Calculated properties

YCuW2O8 [P-1, #2], niobium-on-tungsten substitution (Nb_W)
functional: r²SCAN with HSE06 band edges
remark: further charges may be stable
ZPL (e⁻ capture at q = 0): 1.67 eV
reorganization energy for electron capture by the q = 0 defect: 0.39 eV
mean phonon energy ħω for electron capture at q = 0: 65 meV
S (Huang–Rhys, lower bound) for e⁻ capture at q = 0: 6.0
classical ΔE_b for nonradiative electron capture at charge 0: 1.04 eV
emission maximum assuming radiative electron capture by a center of charge 0: 1.28 eV

FeHC5O4 [C2/m, #12], (11-1) face, top layer O, then FeHC
functional: r2SCAN
O surface-atom displacement along the outward normal, referenced to the slab center: 0.28 Å

molybdenite (MoS2) [P6_3/mmc, #194], nitrogen–tungsten defect pair (N_S–W_Mo)
functional: HSE06
remark: shallow levels aren't counted
highest stable charge state: 0 e
most negative stable charge state: -1 e

NiV2O6 [P-1, #2], (11-1) face, top layer 3 O, then Ni, from the bulk band edges
functional: r²SCAN+U
E_vac − E_VBM: 7.62 eV

ordered Mg0.5Cd0.5Te [I-42d, #122]
functional: r²SCAN+rVV10
atomic volume: 34.0 A^3/atom

CuIn0.625Ga0.375Se2 [I-42d, #122], random solid solution
functional: r2SCAN
mean nearest-neighbor In–Se bond distance: 2.61 Å
mean nearest-neighbor Ga–Se bond distance: 2.45 Å

CaO2 [C2/c, #15], fluorine-on-oxygen substitution (F_O), equilibrated with the crystal's decomposition phases
functional: r²SCAN with HSE06 band edges
formation energy in the +1 charge state with the Fermi level at the valence band maximum: 0.37 eV
formation energy in the 0 charge state with the Fermi level at the valence band maximum: 1.46 eV
formation energy in the -1 charge state with the Fermi level at the valence band maximum: 3.30 eV

dolomite-type BaTi(BO3)2 [R-3], interstitial H
functional: HSE06
remark: further charges may be stable; The perfect crystal gains by a distortion that a defect or a carrier set off in another calculation, so it is probably unstable at 0 K, and these numbers are for the undistorted form
(+1/-1) CTL above the VBM: 3.43 eV
(+1/-1) CTL below the CBM: 0.81 eV

alpha-BaZr(PO4)2 [C2/m], (001) surface, ending in half a plane of Ba over O
functional: r2SCAN
E_SS − E_V (filled surface states): 0.12 eV
tensile surface stress τ averaged over in-plane directions: -0.9 N/m

LaSiP3 [P2_1/c, #14], (001) face, top layer P, then Si, from the bulk band edges
functional: HSE06
CBM depth below vacuum: 3.99 eV

Li4Ta3NbO12 [R3], Li vacancy, site 3a at 0 0 0.5
functional: r²SCAN with HSE06 band edges
FWHM at 300 K of the luminescence from electron capture by a centre of charge 0: 0.72 eV

B33 ZrPt, neutral platinum vacancy (V_Pt), platinum chemical potential at its upper limit
functional: r2SCAN
ΔE_f: 3.53 eV

zinc-blende InP [F-43m, #216], molybdenum-on-indium substitution (Mo_In)
functional: r²SCAN+rVV10 with HSE06 band edges
zero-phonon line (ZPL) for hole capture at q = 0: 1.03 eV
Franck-Condon shift d_FC for capture of a hole by a center of charge 0: 0.10 eV
luminescence band maximum for radiative capture of a hole by the defect with charge 0: 0.93 eV
full width at half maximum of the emission band at 300 K for hole capture at charge 0: 0.17 eV

ordered Mg0.75Hg0.25Se [Pmn2_1, #31], hydrogen in an interstitial position (H_i), at the chemical potential limit most favorable to the defect
functional: r²SCAN+rVV10 with HSE06 band edges
remark: further charges may be stable
formation energy in the +1 charge state with the Fermi level at the valence band maximum: 0.02 eV
formation energy in the -1 charge state with the Fermi level at the valence band maximum: 4.05 eV

Ba2DyNbO6 [Fm-3m], O vacancy
functional: r²SCAN with HSE06 band edges
remark: further charges may be stable; The perfect crystal gains by a distortion that a defect or a carrier set off in another calculation, so it is probably unstable at 0 K, and these numbers are for the undistorted form
no. of unpaired electrons for defect charge +2: 0.00
no. of unpaired electrons for defect charge +1: 1
no. of unpaired electrons for defect charge 0: 0.00

YTa6C3S6 [C2/m, #12], (101) face, top layer 3 S, then YTa6C3
functional: r2SCAN
workfunction: 3.82 eV

CeHf3O8 [P1, #1], hafnium vacancy (V_Hf), 1a (0.48, 0.51, 0.95)
functional: r²SCAN with HSE06 band edges
(-2/-4) CTL above the VBM: 1.64 eV
(-2/-4) CTL below the CBM: 2.02 eV

Ba2BiInS5 [Cmc2_1, #36], (010) face, top layer S, then S
functional: r²SCAN+rVV10
E_surf: 0.62 J/m^2

V3CrMn4 [P4/mmm, #123], (110) face, top layer V3CrMn4, then V3CrMn4
functional: r2SCAN
V surface-atom displacement along the outward normal, referenced to the slab center: 0.08 Å
Cr surface-atom displacement along the outward normal, referenced to the slab center: -0.05 Å
Mn surface-atom displacement along the outward normal, referenced to the slab center: -0.08 Å

ScAlO3 perovskite [Pnma, #62], (100) face, top layer 2 O, then Sc, from the bulk band edges
functional: HSE06
CBM depth below vacuum: 1.21 eV

LaPdIn4 [Cmcm], neutral Pd vacancy, Pd-rich
functional: r2SCAN
ΔE_f: 1.64 eV

In1.5Ga0.5O3 [R-3c, #167], random solid solution
functional: r2SCAN
formation energy per atom: -1.86 eV atom⁻¹

C16H11Cl4CsO6 [P-1, #2]
functional: HSE06
theoretical single-layer band gap: 4.52 eV

CoF2 [Fm-3m], (110) surface, ending in CoF2 over CoF2, from the bulk band edges
functional: HSE06
E_vac − E_VBM: 7.39 eV